formula & space group & system & functional & remark & result \\
\hline
cubic BAs & F-43m & +3% uniaxial strain along [001] & LDA & - & energy relative to the unstrained structure 9.413 meV per atom; uniaxial stress (tension positive) 7.792 GPa \\
AuCaSbSr & F-43m, #216 & - & N12 & - & wavenumber of the lowest-lying optical phonon at the Brillouin zone centre (negative if imaginary) 55.20 cm⁻¹ \\
Cs3AgTe & P63/m & -1% uniaxial strain along [0001] & r2SCAN & doubtful & density of states within about 0.2 eV of the Fermi energy 0.345 states/eV per atom \\
Au4InLaZn & I-4m2, #119 & - & HSE06 & - & bulk modulus K 103 GPa \\
GaAlBSb3 & C2221 & - & r2SCAN & - & m_h* (harmonic average over directions) 0.153 m0 \\
BaCo2Sn2 & I4/mmm, #139 & - & LDA+SOC & - & density of states within about 0.2 eV of the Fermi energy 0.845 states/eV per atom; maximum local spin moment 0.397 Bohr magnetons; maximum absolute m_orb over all atomic sites 0.032 Bohr magnetons \\
BaHfP2O8 & P-3m1 & - & LDA+U & doubtful & m_h* (harmonic average over directions) 2.490 m0 \\
AsB5N3P & Imm2, #44 & - & GFN1-xTB (tight binding) & without LO-TO splitting & highest optical phonon frequency at Γ 984 cm⁻¹ \\